Simulation summary

We ran r²SCAN on r²SCAN+rVV10 geometries on a surface Hf atom (bonded to 3 O and 4 F, and to O of the adsorbate; 2.1 Å below the adsorbate-free surface's top heavy atom) beside intact adsorbed acetic acid on F-terminated m-HfO2(-111) (18.3 F nm⁻²) (coverage = 0.76/nm2) (remark: the surface is metastable, as it has a lower form; a bond of the surface opens) and found that its Bader charge of Hf (ground state) is 2.74 e and its Bader charge of Hf (with the core hole, counting its charge) is 2.92 e.